| compound | symmetry | theory | remark | min. optical phonon freq. at Γ (imag. as negative) [cm-1] |
|---|---|---|---|---|
| Hf2WIrO8 | Cmm2 | PBEsol | - | 98.12 |
| Ti2HfN2 | Immm, #71 | PET-OMAD-S (machine-learned potential) | - | 161.2 |
| Cu5Pd4 | Immm, #71 | PBEsol | - | 25.64 |
| NbW2Mo4 | Fmmm | PET-OMat-S (machine-learned potential) | - | 60.12 |
| TiZr3As4 | P3m1, #156 | PBEsol | - | 99.83 |
| BaCaBiBr | R-3m | PET-MAD-S 1.6 (machine-learned potential) | - | 40.17 |
| Cu2MnMgS4 | I-42m, #121 | PBEsol | - | 68.08 |
| PtKF6 | R-3m, #166 | PBEsol | - | -28.34 |
| SnPd2La2 | P4/mbm, #127 | SevenNet-l3i5 (machine-learned potential) | - | 36.81 |
| Sc3Sb2Te | C2/m, #12 | PBEsol | doubtful: it relaxed to a cell whose proportions differ from the given one's by over 8% | 59.88 |
| NbMoRuC | P-6m2 | PBEsol | - | 58.96 |
| Zr2HfSe2Te4 | Cm, #8 | rVV10 | - | 49.60 |